We ran r2SCAN on TlMnF6 (space group R-3) and found that its mean density of states in a window of roughly ±0.2 eV centred on E_F is 0.197 states/eV per atom, its degree of spin polarisation around E_F is -1.58 %, its modulus of rigidity (Hill average) is 14.00 GPa, its VRH Young's modulus is 29.91 GPa, its C11 is 27.27 GPa and its C12 is -9.49 GPa.
When YSc3In2N6 (space group Amm2) (biaxially strained by -3.6% in the (001) plane, cell otherwise fixed) is calculated with r2SCAN, the mean NN distance is 2.224 Å, the minimum first-shell coordination distance d_min of In is 2.239 Å and the first-shell In bond distance (max.) is 2.453 Å.